Simulation summary

Task: estimate the optB86b-vdW result for C15 LaRu2 (Fd-3m, cubic).
Answer: total magnetic moment per atom 0.0 μB per atom